RuSi (space group Pm-3m), Fe migration by the vacancy mechanism, on Ru's site, paired with a vacancy of Ru / optB86b-vdW on r2SCAN geometries (remark: not checked against measurements) / solute-vacancy binding energy (positive if they attract) 0.12 eV
OH on S's site in free-standing monolayer WSSe (Janus 2H) / rev-vdW-DF2 (remark: a carrier spreads over the cell; not checked against measurements) / formation energy when neutral (from O2 gas, H2 gas and α-S) 0.15 eV
InGaAs<sub>2</sub> (indium gallium arsenide), knocked-on indium atom, CuAu-type ordered zincblende, As_4 first-neighbour shell, 144 atoms, T = 0 K, direction about 3° from [100] and 56° to the closest bond, passing 1.9 Å from the As atom 4.5 Å ahead, one MD run with a 18.8 eV recoil / r2SCAN molecular dynamics / kinetic energy of the struck atom (at 74.69 fs) 7.31 eV / kinetic energy of the struck atom (at 113.37 fs) 0.02 eV / kinetic energy of the struck atom (at 165.99 fs) 0.02 eV / kinetic energy of the struck atom (at 249.26 fs) 0.06 eV / kinetic energy of the struck atom (at 376.76 fs) 0.03 eV / kinetic energy of the struck atom (at 556.76 fs) 1.46 eV
amorphous In-Zn oxide (In:Zn = 1:5), Zn atom (bonded to 5 O; 3.70 Å from the defect) at an O vacancy with one H 2.6 Å away (charge +1; as H on metal; the missing O was bonded to 1 In and 3 Zn; the metals nearest to the vacant site are Zn at 2.4 Å, Zn at 2.6 Å, Zn at 2.7 Å, In at 2.9 Å and Zn at 3.1 Å) / r2SCAN (remark: not checked against measurements; a learned potential made the glass; includes a lasting rearrangement of the glass; without the cell's charged background, about 0.2 eV higher per unit of positive charge; with the core hole its sign may differ) / initial-state Zn 1s binding-energy shift (relative to its element's mean in the defect-free film) -0.30 eV / initial-state Zn 1s binding-energy shift (relative to the same atom without the defect) 0.07 eV
a-GaZnO (Ga:Zn = 1:2), O atom (of a hydroxyl; neighbours Ga at 1.91 Å (which has 4 O), Zn at 2.02 Å (4 O); H at 0.984 Å; 0.98 Å from the defect) at interstitial H (charge +1; as a hydroxyl; nearest metals Ga at 2.5 Å, Zn at 2.5 Å, Zn at 2.8 Å, Ga at 3.0 Å and Zn at 3.3 Å) / r2SCAN (remark: such values missed their lab check; a learned potential made the glass; includes a lasting rearrangement of the glass) / quadrupole coupling C_Q of ¹⁷O 7.26 MHz / field-gradient asymmetry η 0.50
amorphous In-Zn oxide (In:Zn = 1:3), Zn atom (bonded to 4 O; 3.53 Å from the defect) at an O vacancy (charge +2; the missing O was bonded to 1 In and 2 Zn; nearest metals Zn at 2.2 Å, In at 2.2 Å, Zn at 2.2 Å, Zn at 2.5 Å and Zn at 2.8 Å) / r2SCAN (remark: such values missed their lab check; a learned potential made the glass) / quadrupole coupling C_Q of ⁶⁷Zn -16.4 MHz / field-gradient asymmetry η 0.69
NH<sub>2</sub> coadsorbed with EtCp on Ir(211) (EtCp preadsorbed at 1.6 nm⁻²), cell cross-section 1.82 nm^2 / rev-vdW-DF2 (remark: this method missed its lab check on clean surfaces; the clean surface's cell may differ in width) / change in adsorption energy from the clean surface (positive if weaker) 0.19 eV
Pd_4 on fully CH<sub>3</sub>-terminated Si(111) (one CH<sub>3</sub> on each top Si atom), putative global minimum, unreacted with the surface / r2SCAN+rVV10 (remark: this method missed its lab check; an atom lies within the surface; the lowest form lies wholly beneath the top layer; this method wrongly makes the bulk metal magnetic; the flat form isn't level) / energy per atom relative to the bulk metal 0.58 eV